Within MACE-MPA-0 (machine-learned potential), HfZr2TiN4 (C2, monoclinic) is found to have a cell volume per atom of 11.5 Å^3/atom. Within DFT-r2SCAN, LiNiC2O6 (R-3, rhombohedral) is found to have a cell volume per atom of 8.8 Å^3/atom. Within DFT-r2SCAN, NaLiTiTeO6 (R3, rhombohedral) is found to have a cell volume per atom of 11.6 Å^3/atom. Within PET-OMat-S (machine-learned potential), TaMnIrRh (I-4m2) (remark: doubtful: it relaxed to a cell whose proportions differ from the given one's by over 8%) is found to have a cell volume per atom of 15.1 Å^3/atom.